According to HSE06 ΔSCF on r2SCAN geometries, an O atom (of a hydroxyl; neighbours Zn at 1.94 Å (which has 4 O), In at 2.15 Å (5 O), In at 2.30 Å (5 O); H at 1.016 Å; 1.02 Å from the defect) at interstitial H (charge +1; as a hydroxyl; nearest metals In at 2.5 Å, Ga at 2.5 Å, Zn at 2.5 Å, In at 2.5 Å and In at 3.0 Å) in amorphous InGaZnO4 (remark: a learned potential made the glass; without the cell's charged background, about 0.2 eV higher per unit of positive charge) has a ΔBE(O 1s) relative to the O mean in the defect-free film of 1.47 eV.